Nb2N (space group P-31m), Zn migration by the interstitial mechanism
functional: PBEsol on r²SCAN geometries
remark: not checked against measurements
migration energy in the (001) plane: 1.36 eV
barrier to long-range 3D migration: 3.00 eV
transition-state solution energy of Zn, highest saddle, vs. elemental bulk Zn: 6.06 eV
energy of the true interstitial relative to the lowest-energy configuration, in which it occupies a host site: 0.14 eV
activation energy for migration as a true interstitial, with no stop on a host atom's site: 1.22 eV

TiN (space group Fm-3m), In migration by the vacancy mechanism, on N's site, paired with a vacancy of N
functional: DFT (r2SCAN)
remark: not checked against measurements; an upper bound; activation energies built on it missed their lab check
barrier to long-range 3D migration: 3.26 eV
energy of the highest solute–vacancy exchange transition state above the lowest-energy solute–vacancy pair: 1.52 eV

diffusion of the interstitial B along the Σ11 (113)[1-10] symmetric tilt grain boundary in fluorite CoSi2
functional: RPBE
remark: not checked against measurements; a path might leave an antisite behind
E_m along [33-2]: 1.62 eV

interstitial B hopping along the Σ5 (210)[001] symmetric tilt grain boundary in RuAl with the CsCl structure
functional: RPBE
remark: not checked against measurements
E_m along [001]: 0.72 eV
E_m along [1-20]: 2.45 eV
lowest-direction migration energy relative to bulk: -0.57 eV
migration barrier in the easiest direction minus the bulk's, plus the segregation energy: -1.71 eV

diffusion of the pair of substitutional Al and a vacancy on Ti sites in bulk C54 TiSi2
functional: RPBE
remark: not checked against measurements
E_m: 3.77 eV

tantalum diboride (space group P6/mmm), Fe_i migration
functional: PBEsol on r²SCAN geometries
remark: not checked against measurements
migration energy in the (001) plane: 2.78 eV
upper limit on the migration energy for diffusion in all three dimensions: 3.13 eV
transition-state solution energy of Fe, highest saddle, vs. elemental bulk Fe: 7.21 eV
energy of the true interstitial relative to the lowest-energy configuration, in which it occupies a host site: 2.64 eV
activation energy for migration as a true interstitial, with no stop on a host atom's site: 0.14 eV

MoC (space group P-6m2), W migration by the vacancy mechanism, on Mo's site, paired with a vacancy of Mo
functional: DFT (r2SCAN)
remark: not checked against measurements; activation energies built on it missed their lab check
migration energy in the (001) plane: 3.40 eV
upper limit on the migration energy for diffusion in all three dimensions: 3.55 eV
energy of the highest solute–vacancy exchange transition state above the lowest-energy solute–vacancy pair: 3.40 eV

diffusion of the pair of substitutional Cl and a vacancy on Cu sites along the Σ5 (310)[001] symmetric tilt grain boundary in θ-CuAl2
functional: DFT (r2SCAN)
remark: not checked against measurements; a path might leave an antisite behind; a lower path may exist
E_m along [1-30]: 2.58 eV

TiAl3 (space group I4/mmm), V migration by the vacancy mechanism, starting from V on Al's site and a vacancy of Al, whose lowest pair has V moved to Ti's site
functional: DFT (r2SCAN)
remark: not checked against measurements; a lower, disordered structure isn't counted; an upper bound; activation energies built on it missed their lab check
migration energy in the (001) plane: 1.39 eV
upper limit on the migration energy for diffusion in all three dimensions: 1.70 eV
energy of the highest solute–vacancy exchange transition state above the lowest-energy solute–vacancy pair: 0.99 eV

PtAl2 (space group Fm-3m), Ta migration by the vacancy mechanism, on Al's site, paired with a vacancy of Al
functional: RPBE on r²SCAN geometries
remark: not checked against measurements; activation energies built on it missed their lab check
barrier to long-range 3D migration: 1.32 eV
energy of the highest solute–vacancy exchange transition state above the lowest-energy solute–vacancy pair: 1.32 eV

diffusion of the pair of substitutional Si and a vacancy on Ta sites along the (11-22) twin boundary in WC-type TaN
functional: DFT (r2SCAN)
remark: not checked against measurements
E_m along [1-100]: 3.16 eV
E_m along [11-2-3]: 2.56 eV

zirconium monocarbide (space group Fm-3m), vacancy-assisted Ag migration, substitutional on the Zr site, paired with V_Zr
functional: PBEsol on r²SCAN geometries
remark: not checked against measurements; a lower resting form isn't counted; an upper bound; a lower path may be missing; activation energies built on it missed their lab check
barrier to long-range 3D migration: 4.62 eV
energy of the highest solute–vacancy exchange transition state above the lowest-energy solute–vacancy pair: 3.90 eV

diffusion of the interstitial O along the coincidence interface of Si-terminated NiSi2(111) with Ta-terminated WC-type TaN(0001), periodic interface cell with 7:12 surface cells, 10.9° between the lattices, TaN strain -1% × -1%
functional: DFT (PBEsol)
remark: the same calculation in r2SCAN missed its lab check; an idealized interface
E_m along [-101]: 1.80 eV
E_m along [1-21]: 1.80 eV
lowest-direction migration energy relative to bulk: 1.05 eV
migration barrier in the easiest direction minus the bulk's, plus the segregation energy: -0.97 eV

ScAl (space group Pm-3m), vacancy-assisted Y migration, substitutional on the Sc site, paired with V_Sc
functional: optB86b-vdW on r²SCAN geometries
remark: not checked against measurements; the whole cell distorts, so it may depend on the cell's size; an upper bound; activation energies built on it missed their lab check
barrier to long-range 3D migration: 1.60 eV
energy of the highest solute–vacancy exchange transition state above the lowest-energy solute–vacancy pair: 1.36 eV

ruthenium monosilicide (space group Pm-3m), vacancy-assisted Be migration, substitutional on the Ru site, paired with V_Ru
functional: RPBE on r²SCAN geometries
remark: not checked against measurements; an upper bound; activation energies built on it missed their lab check
barrier to long-range 3D migration: 2.96 eV
energy of the highest solute–vacancy exchange transition state above the lowest-energy solute–vacancy pair: 1.00 eV

molybdenum phosphide (space group P-6m2), vacancy-assisted Nb migration, substitutional on the Mo site, paired with V_Mo
functional: DFT (r2SCAN)
remark: not checked against measurements; a structure wasn't relaxed in its final electronic state; activation energies built on it missed their lab check
migration energy in the (001) plane: 4.05 eV
upper limit on the migration energy for diffusion in all three dimensions: 5.40 eV
energy of the highest solute–vacancy exchange transition state above the lowest-energy solute–vacancy pair: 3.75 eV

titanium diboride (space group P6/mmm), Ge_i migration
functional: DFT (r2SCAN)
remark: not checked against measurements
migration energy in the (001) plane: 3.68 eV
upper limit on the migration energy for diffusion in all three dimensions: 3.93 eV
energy of the true interstitial relative to the lowest-energy configuration, in which it occupies a host site: 2.90 eV
activation energy for migration as a true interstitial, with no stop on a host atom's site: 0.78 eV

diffusion of the pair of substitutional Sn and a vacancy on Si sites along the (112)[1-10] symmetric tilt grain boundary in C11b MoSi2
functional: DFT (r2SCAN)
remark: not checked against measurements
E_m along [1-10]: 2.81 eV
E_m along [11-1]: 4.04 eV
lowest-direction migration energy relative to bulk: 1.95 eV
migration barrier in the easiest direction minus the bulk's, plus the segregation energy: -1.22 eV

c-boron nitride, vacancy-assisted diffusion of substitutional F on N sites, path: the lowest for long-range travel, charge +3
functional: DFT (r2SCAN)
remark: the pair may not be bound; not checked against measurements
migration energy: 6.01 eV

bcc niobium metal, vacancy-assisted diffusion of substitutional vanadium on Nb sites, path: the lowest for long-range travel
functional: DFT (PBEsol)
remark: an unconfirmed saddle
migration energy: 0.88 eV

Ni2Si (space group Pnma), Ge migration by the interstitial mechanism, axes b < a < c
functional: PBEsol on r²SCAN geometries
remark: not checked against measurements
E_m along [010]: 1.21 eV
barrier to long-range 3D migration: 1.39 eV
transition-state solution energy of Ge, highest saddle, vs. elemental bulk Ge: 5.27 eV
energy of the true interstitial relative to the lowest-energy configuration, in which it occupies a host site: 0.41 eV
activation energy for migration as a true interstitial, with no stop on a host atom's site: 0.79 eV

TiAlN2 (space group I41/amd), Nb_i migration, atomically ordered alloy
functional: DFT (r2SCAN)
remark: not checked against measurements; a lower path may be missing
barrier to long-range 3D migration: 3.25 eV
transition-state solution energy of Nb, highest saddle, vs. elemental bulk Nb: 12.23 eV

Ti2AlN (space group P63/mmc), Ga migration by the interstitial mechanism
functional: optB86b-vdW on r²SCAN geometries
remark: not checked against measurements
migration energy in the (001) plane: 0.15 eV
upper limit on the migration energy for diffusion in all three dimensions: 8.10 eV
transition-state solution energy of Ga, highest saddle, vs. elemental bulk Ga: 1.78 eV

Ta4N3 (space group I4/mmm), Cr_i migration, ordered-vacancy NaCl-type structure
functional: RPBE on r²SCAN geometries
remark: not checked against measurements; a lower path may be missing
barrier to long-range 3D migration: 2.24 eV
transition-state solution energy of Cr, highest saddle, vs. elemental bulk Cr: 8.00 eV